First-principles data

With rev-vdW-DF2//r2SCAN+rVV10, we obtain for the reaction O-H* + O-Zr(NMe2)3* → (O)2Zr(NMe2)2* + HNMe2 (later ligand exchange; following O-H* + Zr(NMe2)4 → O-Zr(NMe2)3* + HNMe2; the grafted Zr is bonded to two O and one OH of the surface) on OH-covered a-Ta$_{2}$O$_{5}$ with 4.7 OH nm⁻² (periodic surface cell, 1.27 nm²) (remark: not checked against measurements; one patch of a glass that a learned potential made; the proton has already passed before the step; the starting fragment isn't quite the equation's) a reaction energy to the separated products of 0.97 eV, an energy of reaction to the adsorbed products (desorption not included) of 0.35 eV and an energy required to desorb the gaseous product of 0.61 eV.

Calculations on an O vacancy with added N near the interface of amorphous HfO2 on amorphous SiO2 (5.5 Å into the amorphous HfO2 from interface 1) with HSE06 hybrid DFT (remark: one site in one model) yield a net spin magnetic moment in charge state -1 of 0.00 Bohr magnetons, a nearest-neighbour distance of the N atom (N–Hf), q = -1 of 2.002 Å and a net atomic charge on the N atom from IAO population analysis, charge state -1 of -0.82 e.